anatase TiO₂(101), initially without adsorbates, modified by swapping 2.6 O per square nanometre for 2 Cl apiece, removal of one surface atom as TiCl4(g), 1.16 nm² surface cell by r²SCAN+rVV10 (remark: not checked against measurements; an upper bound) → ΔE_removal at the most favorable site found, with any ligands drawn from the surface 6.22 eV
clean Si0.5Ge0.5(001)-2×1, band of the scissor of AsH2 bonded to Si (one mode per cell) at the reacting site after the step AsH3(g) → AsH2* + H* (at the two atoms of one dimer (bare Si and bare Si)), 2.5 nm² cell by GGA-PBEsol (remark: not checked against measurements; the product may have lower forms; rough, from few k-points) → integrated IR absorption intensity per cell, summed over both in-plane polarisations 33 km/mol
oxygen vacancy (V_O) close to the interface between amorphous HfO₂ and amorphous In₂O₃, 0.5 Å into the amorphous In2O3 from interface 2, total charge +1, reaction: H in the O vacancy → the vacancy + H on a nearby anion by r2SCAN meta-GGA (remark: one path at one site in one model; not checked against measurements) → forward activation energy 1.00 eV
monocation [Co(C₃H₄N₂)(OH)(H₂O)₄]⁺ in water solution, octahedral, quartet, ligand bound by 1 ring N, protonated at ring N; ligand, in any protonation state: pyrazole by B3LYP-D4/C-PCM with no outer waters → distance from the most positive H to its bonded O atom 0.971 Å, zero-point energy 479.2 kJ mol⁻¹, CN_Co 6
O₂Si≡Si• centre near the SiO₂/Si(111) interface, 1.4 Å into the amorphous SiO2 from interface 1, total charge 0, reaction: Si• + NH3 → Si-NH2 + H by HISS (remark: one path at one site in one model; the released atom ends up bonded, not free; an end point may not be fully relaxed; not checked against measurements) → relative energy of the initial state (zero: separated neutral dangling bond and NH₃ gas molecule) 0.21 eV
O vacancy with one extra H atom near the interface between (001)-oriented bixbyite In₂O₃ and an amorphous Al₂O₃ overlayer, depth into In₂O₃ (bixbyite) from interface 1: 7.3 Å by HSE06 hybrid DFT (remark: one site in one model; the passivant doesn't stay bonded at the defect; its depth differs with its charge; not checked against measurements) → energy change on passivation, with atoms drawn from or returned to molecular H₂ and the Fermi energy at the bandgap center of bixbyite-phase In₂O₃ (negative if energy is released) -1.47 eV
cleavage of the GeH–I bond in gas-phase GeHI by CCSD(T)//ωB97X-D3(BJ) (remark: not checked against measurements) → bond cleavage energy at 0 K 2.73 eV
WOBr* → WBr* + O* on W(110) by RPBE//rev-vdW-DF2 (remark: further bonds break past the saddle) → forward barrier Ea,fwd, referenced to the adsorbed reactant 1.29 eV
the gas-phase dissociative ionization e⁻ + SnH2(NH3) → SnH2 + NH3⁺ + 2 e⁻ by B2GP-PLYP-D3(BJ)//ωB97X-D3(BJ) (remark: not checked against measurements) → 0 K thermochemical threshold energy 10.86 eV
cleavage of the (CF₃)₂COH–H bond in gas-phase (CF₃)₂CHOH, parent molecule: hexafluoroisopropanol by r²SCAN-D4//ωB97X-D3(BJ) (remark: not checked against measurements) → bond cleavage energy at 0 K 3.82 eV
3C-SiC (F-43m) with Sb on 3.12% of the C sites (1.5×10²¹ cm⁻³), periodic array of neutral dopants, at the undoped r2SCAN lattice, no spin-orbit coupling by HSE06 on r²SCAN geometries (remark: not checked against measurements) → penetration of the Fermi level into the rigid conduction band of the undoped host filled with as many electrons 0.658 eV, rigid-band DOS at EF of the host at the same n-type carrier concentration 3.9e+21 per eV per cm³
clean Cu(111), pentakis(dimethylamido)tantalum adsorbed, 0.88 nm² supercell by r²SCAN+rVV10 (remark: crowded by its periodic images) → Δμz of the cell on adsorption, with z along the outward normal and positive meaning positive end outward 0.65 e Å, ΔWF upon adsorption -1.34 eV, zero-point energy (ZPE) contribution to the adsorption energy -0.07 eV, harmonic adsorption entropy at 250 °C and 1 bar -200 J/(mol K)
amorphous InGaZnO_x (In/Ga/Zn molar ratio 4/1/1), O atom (bonded to 2 In and 2 Zn; 3.32 Å from the defect) at an O vacancy (charge +2; the missing O was bonded to 3 In and 1 Ga; nearest metals In at 2.2 Å, In at 2.4 Å, Ga at 2.6 Å, In at 2.8 Å and In at 3.8 Å) by LAK on r²SCAN geometries (remark: such values missed their lab check; a learned potential made the glass) → oxygen-17 quadrupolar coupling C_Q 1.56 MHz
RuO₂(110), initially unterminated, after 7.7 O/nm² were exchanged for 2 Cl each, removal of one surface atom as RuCl3(g), 1.18 nm² surface cell by rev-vdW-DF2//r²SCAN+rVV10 (remark: not checked against measurements; a rebuilt layer, which a real surface needn't reach; an upper bound; its electronic state is in doubt) → ΔE_removal at the most favorable site found, with any ligands drawn from the surface 3.56 eV
BBB* → B2* + B* on Rh(211) by RPBE//rev-vdW-DF2 (remark: the surface itself rearranges; the saddle has no imaginary mode on a rigid slab) → forward barrier Ea,fwd, referenced to the adsorbed reactant 0.55 eV
AlCl₂* → AlCl* + Cl* on Mo(110) by harmonic transition-state theory on rev-vdW-DF2 (remark: this method missed its lab check on barriers) → log10 of the rate constant of the forward reaction in s⁻¹ at 200 °C 12.3, log10 of the rate constant of the forward reaction in s⁻¹ at 300 °C 12.3, log10 of the rate constant of the forward reaction in s⁻¹ at 400 °C 12.3, log10 of the reverse rate constant in s⁻¹ at 300 °C, per site at unit coverages 6.4
α-quartz SiO2 (P3221), Se on O's site, in its lowest form at each charge by HSE06 hybrid DFT (remark: not checked against measurements) → donor level (+1/0) above Ev 2.04 eV, pressure coefficient of the (+1/0) transition level relative to the valence band maximum 68 meV/GPa, linear pressure coefficient of E_CBM − ε(+1/0) 37 meV/GPa
reaction Ti(N(CH3)2)2(NH3)(Cp)* → Ti(N(CH3)2)2(NH2)(Cp)* + H* on N/Ti-terminated TiN(100) by harmonic transition-state theory on r²SCAN+rVV10//rev-vdW-DF2 (remark: the same calculation in rev-vdW-DF2 missed its lab check on barriers; the barrier may be too low, as DFT didn't follow the whole path) → log10 of the rate constant of the forward reaction in s⁻¹ at 200 °C 4.0, log10 of the rate constant of the forward reaction in s⁻¹ at 300 °C 5.4, log10 of the rate constant of the forward reaction in s⁻¹ at 400 °C 6.4, log10 of the reverse rate constant in s⁻¹ at 300 °C, per site at unit coverages -0.7
amorphous Si3N4 with 4.3 NH2 and 4.3 NH per nm², reaction C4H7O2* + H* → C3H8 + CO2* at a full inhibitor layer of butanoic acid (bound by nPrCOOH + NH2* → C4H7O2* + NH3; 4.3 per nm²), 1.16 nm² cell by transition-state theory on optB88-vdW//r²SCAN+rVV10 (remark: r2SCAN+rVV10 missed its lab check on layers' densities and losses; its edge-sharing tetrahedra may be unusually reactive; one patch of a glass that a learned potential made; the loss may only thin the layer; the slab has a lower form) → log10 of net reaction events per site per second at 150 °C, disregarding competing reactions -27.0, log10 of net reaction events per site per second at 250 °C, disregarding competing reactions -19.3, log10 of net reaction events per site per second at 350 °C, disregarding competing reactions -14.1, log10 of net reaction events per site per second at 450 °C, disregarding competing reactions -10.3
o-Hf₀.₅Zr₀.₅O₂(100)/a-SiO₂ heterostructure, Hf atom (bonded to 6 O at 2.07 to 2.32 Å; 1.9 Å from the defect's centre; 1.4 Å into the orthorhombic Hf0.5Zr0.5O2 from the interface) at an O vacancy (charge 0; 0.4 Å into the orthorhombic Hf0.5Zr0.5O2 from the interface) in a stack by HSE06 hybrid DFT (remark: one small model of the interface; the alloy is an ordered stand-in) → hafnium partial atomic charge (IAO scheme, ground state) 1.27 e
ZnO (wurtzite), Be content 8.33% of cation sites, (0001) layer biaxially strained by -2%, one quasi-random Zn₄₄Be₄O₄₈ structure, one polar domain by r2SCAN meta-GGA (remark: not checked against measurements) → piezoelectric tensor component e33 0.98 C m⁻², piezoelectric tensor component e31 -0.77 C m⁻², piezoelectric tensor component e15 -0.57 C m⁻², piezoelectric modulus e31,f of a laterally clamped film -1.21 C m⁻²
Nb(110) with 0.8 F per nm² on its terrace, etch step *NbOF + *F → NbOF2(g) (the Nb is an adatom, and takes F from the terrace), 1.23 nm² cell by r²SCAN+rVV10 (remark: not checked against measurements; a higher saddle may lie on the way; the open-shell product is less sure) → overall energy barrier, desorption included (largest energy rise from any state to any later state) 5.00 eV
amorphous Al2O3 with 7.2 OH per nm², reaction CF3COOH → O2CCF3* + H*, 1.11 nm² cell, gas at 10 Pa by transition-state theory on rev-vdW-DF2//r²SCAN+rVV10 (remark: this method missed its lab check on sticking probabilities; one patch of a glass that a learned potential made; other bonds change too; the slab has a lower form; with estimated vibrations) → log k (base 10, k in s⁻¹) for the surface reaction from the adsorbed state at 250 °C 11.6
tantalum nitride Ta₃N₅ (Cmcm), B-for-N substitution, at the 4c position, 4 × Ta at ⟨d⟩ = 2.14 Å by DD-RSH-CAM → d_min(B–N), q = 0 1.44 Å, B off-site displacement, q = 0 2.20 Å
yttrium molybdenum selenide YMo₆Se₈ (R-3), geometry optimized at the r²SCAN level by HSE06 hybrid DFT → average Fermi velocity 1.68 ×10⁵ m/s
GaP (F-43m), antiphase boundary on (110), after sliding sideways from the ideal structure, under 2% compressive biaxial strain in the plane by r2SCAN meta-GGA → dilatation normal to the fault plane 0.017 Å
O + Y system (two neutral atoms in free space), lowest-lying state found, measured from the free-atom dissociation limit by scalar-relativistic Hartree-Fock (remark: not checked against measurements) → two-body interaction energy at 0.45 Å separation 888.1 eV, two-body interaction energy at 0.5 Å separation 662.5 eV, two-body interaction energy at 0.6 Å separation 385.1 eV, two-body interaction energy at 0.7 Å separation 224.2 eV, two-body interaction energy at 0.8 Å separation 128.6 eV, two-body interaction energy at 0.9 Å separation 72.92 eV
amorphous In-Zn oxide (In:Zn = 1:3), O atom (bonded to 3 In; to 4 In without the defect; 2.74 Å from the defect) at an O vacancy holding two H (charge 0; as two H on metals; the missing O was bonded to 2 In and 2 Zn; nearest metals Zn at 1.9 Å, Zn at 2.3 Å, In at 2.4 Å, In at 2.6 Å and Zn at 2.7 Å) by HSE06 on r²SCAN geometries (remark: such values missed their lab check; a learned potential made the glass; includes a lasting rearrangement of the glass) → oxygen-17 quadrupolar coupling C_Q -4.51 MHz
clean β2(2×4) reconstruction of GaAs(001), neutral In atom on Ga's site, 2.55 nm² surface cell by RPBE//r²SCAN+rVV10 (remark: r2SCAN+rVV10 missed its lab check) → segregation energy from the sixth atomic layer to the second atomic layer (a fourfold site) (negative if favourable) -0.19 eV, segregation energy from the sixth atomic layer to the second atomic layer (a threefold site) (negative if favourable) -0.14 eV, E_seg, 6th → 4th layer (negative if favorable) -0.14 eV
fourth transition state in the aqueous cleavage of the Si-O bond of Si(OSi(OH)3)F2-OSi(OH)3 (a cluster model of SiO2) by F⁻, 3 further explicit waters, etchant at 1 mol/L, associative path; at this point: H transfer by B3LYP-D4/C-PCM → Si–O distance to the leaving group 1.735 Å, imaginary-mode frequency νi (magnitude) 514 1/cm
Mg + Cs system (two neutral atoms in free space), lowest electronic state found, classical scattering, repulsive part of the potential, Cs projectile on a stationary Mg target, lab-frame energy by scalar-relativistic r²SCAN (remark: not checked against measurements) → elastic stopping cross section at 647 eV 736 eV Å², elastic stopping cross section at 1940 eV 1220 eV Å², elastic stopping cross section at 6468 eV 2020 eV Å², elastic stopping cross section at 19405 eV 2820 eV Å²
one added water molecule (whole or as two hydroxyls) in amorphous In-Zn oxide (In:Zn = 1:1), at a site beside a void where it rests at charge 0 as two hydroxyls, with O bonded to Zn at 1.98 Å, Zn at 2.08 Å, In at 2.32 Å, and O bonded to Zn at 2.03 Å, Zn at 2.03 Å, In at 2.24 Å, Fermi level at the conduction band minimum, against water vapour by r2SCAN meta-GGA (remark: a learned potential made the glass; not checked against measurements, and a related check on crystals missed; without dispersion; one site in one model; includes a lasting rearrangement of the glass) → defect formation energy E^f[X^q] for q = 0 -1.80 eV